First-principles data

[HSE06 on r2SCAN geometries] low-density non-crystalline InGaZnO4 (mass density 5.53 g/cm³), In atom (bonded to 5 O; to 6 O without the defect; 2.51 Å from the defect) at an O vacancy holding one H (charge +1; as H on metal; the missing O was bonded to 4 In; nearest metals In at 2.2 Å, In at 2.3 Å, In at 2.5 Å, In at 2.5 Å and Ga at 3.5 Å) (remark: such values missed their lab check, which had only other elements; a learned potential made the glass): ¹¹⁵In quadrupolar coupling constant C_Q = 256 MHz